Computed values

orthorhombic ordered LaPd$_{2}$In$_{0.5}$Al$_{1.5}$ (space group C222, #21), neutral vacant palladium site (site 2 of 3), 30-atom cell, from the pure elements by PBEsol => defect formation enthalpy ΔH$_{f}$ 1.63 eV
Cd8S7Se (space group P3m1), neutral Se-on-S antisite (site 1 of 7), 48-atom cell, from the pure elements by MACE-MPA-0 (machine-learned potential) => defect formation enthalpy ΔH$_{f}$ 0.04 eV